ordered In1.5Al0.5O3 in R3 by optB86b-vdW (remark: doubtful) => hole mass (harmonic mean over directions) 1.711 m_e
ordered AlP0.5As0.5 in P3m1, -3% biaxial strain in the (11-20) plane by PBE+D3 => hole mass (harmonic mean over directions) 0.373 m_e, energy relative to the unstrained cell 19.48 meV/atom, mean in-plane stress, positive in tension -4.731 GPa
ordered MoSe0.5S1.5 in P3m1, +1.6% biaxial strain in the (0001) plane by GFN1-xTB (tight binding) (remark: doubtful: it relaxed to a cell whose proportions differ from the given one's by over 8%) => hole mass (harmonic mean over directions) 1.210 m_e, energy relative to the unstrained cell 5.100 meV/atom, mean in-plane stress, positive in tension 2.698 GPa
BP in F-43m, on the lattice of BAs by PW91 => hole mass (harmonic mean over directions) 0.280 m_e